AcZnPO (space group R-3m); PBE0-1/3; theoretical maximum bandgap in the neighbourhood of the Fermi energy: 3.009 eV; theoretical HOMO-LUMO energy gap ΔE_HL: 3.009 eV
Ti2GeO6 (space group P42/mnm), Sb incorporated on the Ti sublattice (Sb_Ti), site fraction 1/8; r2SCAN+D3(BJ) (remark: doubtful); net spin magnetization integrated over the cell: 0.259 μB; largest atomic spin magnetic moment: 0.100 μB
Cu2Al2SSe3 (space group C2), Co substituting for Cu, 12.5% Co; r2SCAN+rVV10; net spin magnetization integrated over the cell: 2 μB; largest atomic spin magnetic moment: 1.827 μB
BeHg3Te4 (beryllium mercury telluride) (space group P-43m), Ga incorporated on the Hg sublattice (Ga_Hg), site fraction 1/12; MACE-MPA-0 (machine-learned potential); substitutional energy: 0.0 eV
Ru5Ir (space group P-62m), (10-10) surface, 8.1 Å film; r2SCAN; avg. NN distance r_NN: 2.567 Å; film thickness measured between the outermost atomic centers: 6.549 Å; closest atom–atom distance: 2.560 Å
Sc2NiAl4Si2 (scandium nickel aluminum silicide) (space group I4/mmm), (101) slab, film 7.8 angstroms in thickness; PBEsol; density of states within about 0.2 eV of the Fermi energy: 0.535 states/eV per atom
GaSBr (space group Pmn21), sheet, 1 layer; PBEsol+D3(BJ); VBM depth below vacuum: 6.7 eV
Co2Pd2Ni3 intermetallic (space group Imm2), (110) slab, film 10.4 angstroms in thickness; SOGGA; magnetic moment per atom: 0.9 Bohr magnetons per atom
ordered NiSe0.5S1.5, Te incorporated on the Se sublattice (Te_Se) in a sheet, site fraction 1/6; optB88-vdW (remark: doubtful); VBM depth below vacuum: 5.2 eV
6H-ZnS (space group P63mc), Te substituting for Zn (site 2 of 3), 1 in 24; PBEsol; substitutional energy: 3.9 eV
CaCo2Sn2 intermetallic (space group I4/mmm), (100) slab, film 8.3 angstroms in thickness; MS1 (remark: doubtful: it includes the strain energy of another functional's geometry); specific surface energy: 0.6 J m-2
Cu2PtNiAl4 (space group P4/mmm); PBEsol; elastic tensor component C33: 183.3 GPa; elastic tensor component C44: 106.1 GPa; maximum phonon frequency at Γ (simulation cell): 381.4 cm⁻¹; enthalpy of mixing ΔH_mix from the P4/mmm end members Pt3NiAl4 and Cu3NiAl4: -28.30 meV/atom; Poisson's ratio ν_H in the Hill approximation: 0.343; longitudinal wave velocity of the polycrystalline aggregate: 5.500 km/s
SrAu2SnS4 (space group I222), (010) surface, 7.6 Å film; PBEsol; theoretical band gap: 1.5 eV
alpha-CsReO4 (space group I41/amd), (001) surface, 14.7 Å film; SevenNet-0 (machine-learned potential); specific surface energy: 0.1 J m-2
Ta3W3Mo intermetallic (space group Cm), Re incorporated on the W sublattice (Re_W) (site 1 of 3), site fraction 1/12; LDA; density of states within about 0.4 eV of the Fermi energy: 0.593 states/eV per atom
K2Rb3AuO2Te (space group Pmm2); HSE06; volume: 33 Å3/atom